Simulation summary

The recoil ejection of SiF2 from the surface of bare p(2×2) buckled-dimer (100) surface of silicon modified by adding 10.2 fluorine atoms per square nanometer (one run with SiF$_2$ recoiling as a unit at an initial 5.413 eV along the outward normal, bound to the surface by 2 Si–Si bonds, its Si starting 1.49 Å below the uppermost atom, 1.18 nm² supercell at 0 K) was studied in r2SCAN molecular dynamics, where its largest slab-atom displacement at the moment the ejected SiF$_2$ comes clear equals 1.21 Å.